First-principles data

With RPBE, we obtain for diffusion of the interstitial N in bulk RuAl (remark: the same calculation in r2SCAN missed its lab check) a migration energy barrier of 1.64 eV.

Calculations on Sb migration by the interstitial mechanism in W2C (P-31m) with r2SCAN (remark: not checked against measurements; a lower, disordered structure isn't counted) yield a migration barrier within the (001) plane of 0.83 eV, an upper bound on the migration barrier for three-dimensional diffusion of 2.95 eV and a dissolution energy of Sb at the rate-limiting saddle point (reference: bulk antimony) of 9.37 eV.

With PBEsol on r²SCAN geometries, we obtain for Al migration by the vacancy mechanism in Ni2Al3 (P-3m1) (self-diffusion) (remark: not checked against measurements; activation energies built on it missed their lab check) a migration barrier within the (001) plane of 0.55 eV and an upper bound on the migration barrier for three-dimensional diffusion of 0.91 eV.

Calculations on Y migration by the vacancy mechanism in NbSi2 (P6222) (on Nb's site, paired with a vacancy of Nb) with optB86b-vdW on r²SCAN geometries (remark: not checked against measurements; an upper bound; activation energies built on it missed their lab check) yield a diffusion barrier along [001] of 4.58 eV, an upper bound on the migration barrier for three-dimensional diffusion of 4.81 eV and an E_saddle,max (solute hops) − E_min (solute–vacancy pair) of 4.18 eV.

Calculations on Li interstitial migration in Ni3Si (Pm-3m) with PBEsol on r²SCAN geometries (remark: not checked against measurements) yield a migration barrier within the (001) plane of 0.34 eV, a 3D migration barrier of 0.62 eV and a dissolution energy of Li at the rate-limiting saddle point (reference: bulk lithium) of 3.96 eV.

Calculations on diffusion of the pair of substitutional S and a vacancy on Co sites in bulk CoSi2 with RPBE (remark: the same calculation in r2SCAN missed its lab check; a path might leave an antisite behind) yield a migration energy barrier of 2.10 eV.

Calculations on the Mo adatom on Mo/Si-terminated C11b MoSi2(103) (ideal cut) with PBEsol (remark: the same calculation in r2SCAN missed its lab check on pure metals' adatoms; its lowest form is Mo on Si's site plus Si adatom; this ideal face wouldn't be stable in equilibrium) yield an activation energy for migration along [010] of 0.49 eV and an energy barrier for migration parallel to [010] from the lowest metastable minimum on the path of 0.38 eV.

With rev-vdW-DF2, we obtain for diffusion of the interstitial C in bulk θ-CuAl2 (remark: the same calculation in r2SCAN missed its lab check) a migration energy barrier of 0.80 eV.

With HSE06 on r²SCAN geometries, we obtain for Ag diffusion via vacancies in VN (P-6m2) (on the N sublattice, in a pair with one N vacancy) (remark: not checked against measurements; an upper bound; a hybrid on so coarse a k-mesh is unreliable in a metal; activation energies built on it missed their lab check) a migration barrier within the (001) plane of 3.24 eV.

Calculations on Ga interstitial migration in TiAlN2 (I41/amd) (ordered alloy) with optB86b-vdW on r²SCAN geometries (remark: not checked against measurements; a lower, disordered structure isn't counted) yield a diffusion barrier along [001] of 0.75 eV, a 3D migration barrier of 0.82 eV and a dissolution energy of Ga at the rate-limiting saddle point (reference: bulk gallium) of 11.41 eV.

With r2SCAN, we obtain for He migration by the interstitial mechanism in cubic BAs (F-43m) (path: the lowest for long-range travel, charge 0) (remark: not checked against measurements) an Em of 1.27 eV, a migration volume ΔVm = ∂Em/∂P of 2.2 Å^3, a biaxial strain sensitivity of the activation energy for migration, (001) plane, tension positive of -30 meV/%, a lower limit over orientations of the slope of hopping barrier versus tensile strain, uniaxial loading along [110] of -49 meV/% and a (∂Em/∂ε)_max over orientations, uniaxial stress along [110], tension positive of 19 meV/%.

Calculations on In migration by the interstitial mechanism in Pd2Si (P-62m) with optB86b-vdW on r²SCAN geometries (remark: not checked against measurements) yield a diffusion barrier along [001] of 2.74 eV and a dissolution energy of In at the rate-limiting saddle point (reference: bulk indium) of 3.35 eV.

Calculations on Mn diffusion via vacancies in HfC (Fm-3m) (on the C sublattice, in a pair with one C vacancy) with PBEsol on r²SCAN geometries (remark: not checked against measurements; activation energies built on it missed their lab check) yield a 3D migration barrier of 2.38 eV and an E_saddle,max (solute hops) − E_min (solute–vacancy pair) of 0.30 eV.

Calculations on vacancy-assisted diffusion of substitutional S on O sites in cassiterite (SnO2) (path: the lowest for long-range travel along one line, charge +2) with r2SCAN (remark: not checked against measurements) yield an Em of 2.23 eV.

Calculations on As migration by the interstitial mechanism in ZrSiO4 (I41/amd) (path: the lowest for long-range travel along one line, charge +3) with HSE06 (remark: not checked against measurements) yield an Em of 1.51 eV.

Calculations on diffusion of the interstitial N along the coincidence interface of IrAl(110) with O-terminated α-quartz SiO2(0001) (near-coincidence 10:6 cell, rotated through 0°, SiO2 layer under 1.4% and -0.6% in-plane strain) with RPBE (remark: the same calculation in r2SCAN missed its lab check; an idealized interface) yield a migration energy barrier in the [001] direction of 2.08 eV, a migration energy barrier in the [1-10] direction of 1.86 eV, a lowest-direction migration energy relative to bulk of 1.42 eV and a migration barrier in the easiest direction minus the bulk's, plus the segregation energy of -1.61 eV.